Calculated properties

r2SCAN+D3(BJ) run on HfS6SnV in P3m1, No. 156, FM finished: maximum local spin moment = 1.334 μ_B
DFT-LDA run on CdLa2Mg4Pt in Amm2, No. 38 finished: near-Fermi-level density of states (DOS, window half-width ≈ 0.2 eV) = 0.635 states/eV per atom
rVV10 run on C4H5N3O2 in P1, No. 1, under uniaxial strain of +3% in the [100] direction, other dimensions fixed (remark: doubtful) finished: electron effective mass = 2.66 mₑ
r2SCAN meta-GGA run on TaW7 in C2/m, No. 12 finished: minimum distance from W to any other atom = 2.745 Å
DFT (PBEsol) run on MnO6SeSr in P312, No. 149 finished: net spin moment = 0.3 μ_B/atom
r2SCAN meta-GGA run on C4H6 in C2/m, No. 12 (remark: doubtful: it includes the strain energy of another functional's geometry) finished: enthalpy of formation = 0.0 eV per atom
DFT (PBEsol) run on BaGa2Zn in Cmcm, No. 63 finished: volume = 22 A^3/atom
DFT-LDA run on In6Zr in Fm-3m, No. 225 finished: bulk modulus K = 67 GPa
r2SCAN meta-GGA run on RuPt4NiSi4 in Amm2 (remark: doubtful) finished: near-Fermi-level density of states (DOS, window half-width ≈ 0.2 eV) = 0.399 states/eV per atom
HSE06 hybrid DFT run on CaBi2SnO6 in P-6m2 finished: computed band gap = 2.0 eV
HSE06 hybrid DFT run on Pb6SSe4Te in P3m1, No. 156, +2.4% (0001) biaxial strain, out-of-plane dimension fixed finished: computed Eg^dir = 1.056 eV, energy difference ΔE with respect to the unstrained lattice = 11.17 meV atom⁻¹, ⟨σ∥⟩ (tension positive) = 2.399 GPa
r2SCAN meta-GGA run on BrFeO2 in C2/m, No. 12 finished: volume = 13 A^3/atom
rVV10 run on Mn5Ga2Al in I4/mmm (remark: not the ground state; without LO-TO splitting) finished: ω_max(Γ) = 363 cm^-1
r2SCAN meta-GGA run on Ge2S8SiSn in P-4, No. 81 finished: computed band gap = 2.9 eV
DFT-LDA run on Au2Ga2S3Te in C2, No. 5 finished: volume = 22 A^3/atom
HSE12s+SOC run on P4Ru in C222_1, No. 20 finished: computed band gap = 1.6 eV [experimental value: P4Ru (r, CdP4 type, P21/c): band gap = 0.38 eV (powder, 300 to 500 K, thermal gap, twice the resistivity activation energy, resistivity vs temperature)]
r2SCAN meta-GGA run on HfSi4Ti2W in Pmm2, No. 25 (remark: without LO-TO splitting) finished: ω_max(Γ) = 434 cm^-1
r2SCAN meta-GGA run on Cu6NbPS8 in P-4m2, No. 115 finished: enthalpy of formation = -0.5 eV per atom
PET-MAD-S 1.6 (machine-learned potential) run on MoRu5 in Cmmm, No. 65, under an applied pressure of 6 GPa finished: volume = 14 A^3/atom
HSE06+D3 run on C6H6Ga2F2O4 in P-1 finished: computed Eg^dir = 4.681 eV
MGGAC run on Ga5IrNb in P4/mmm, No. 123, under an applied pressure of 10 GPa finished: near-Fermi-level density of states (DOS, window half-width ≈ 0.2 eV) = 0.422 states/eV per atom
HSEsol run on Hf3SnO2 in C2/m finished: near-Fermi-level density of states (DOS, window half-width ≈ 0.4 eV) = 0.275 states/eV per atom
BLYP run on Ag2Nb in P6/mmm, No. 191, keeping the NbCu2 lattice finished: near-Fermi-level density of states (DOS, window half-width ≈ 0.2 eV) = 0.266 states/eV per atom, mean magnitude of the group velocity on the Fermi surface = 6.731 10⁵ m/s
r2SCAN meta-GGA run on Pb4S3Se2Sn in I4/mmm, No. 139, +2% axial strain in the [110] direction finished: energy difference ΔE with respect to the unstrained lattice = 4.040 meV atom⁻¹, uniaxial normal stress (compression negative) = 2.311 GPa
r2SCAN meta-GGA run on Al5Co6Si in Cmmm, No. 65 (remark: doubtful) finished: enthalpy of formation = -0.5 eV per atom
DFT (PBEsol) run on EuGe3Pd in I4mm, No. 107 (remark: doubtful: the average over energy may be far from the value at the Fermi level itself, and can even change the other way) finished: near-Fermi-level density of states (DOS, window half-width ≈ 0.2 eV) = 0.791 states/eV per atom, spin polarization ratio near the Fermi energy = 57.41 %
DFT (PBEsol) run on Ce3Pt4Ge2Si2 in Immm, at 3 GPa finished: first-shell Ge bond distance (max.) = 2.451 Å, volumetric change = -2.204 %
LDA (VWN) run on Ta2W3C2N3 in Amm2, -4.5% biaxial strain in the (010) plane (remark: doubtful: the k-mesh, or the interpolation on it, may be too coarse) finished: near-Fermi-level density of states (DOS, window half-width ≈ 0.2 eV) = 0.186 states/eV per atom
r2SCAN meta-GGA run on Hf5Pd in Cmmm, No. 65, +0.5% axial strain in the [100] direction finished: first-shell Pd bond distance (max.) = 2.972 Å, mean strain normal to the load axis = -0.148 %
SevenNet-0 (machine-learned potential) run on HfZrTi2Pd2 in I4/mmm, I4/mmm order with 80% unlike pairs finished: relative energy vs. the I4/mmm ordering with 100% heteroatomic pairs = -0.457 meV atom⁻¹
DFT (PBEsol) run on Hg3MgS4 in R3m, No. 160, biaxially strained by +2.4% in the (0001) plane finished: volume = 25 A^3/atom
GW (G0W0 from r2SCAN) run on Hg3Te7Zn4 in R3m, No. 160, ordered, space group R3m, 14% unlike pairs finished: computed band gap = 0.6 eV